cubic BaTiO3 (Pm-3m); rigid-ion Morse (force field) (remark: doubtful); energy relative to the P4mm structure -0.01 meV/atom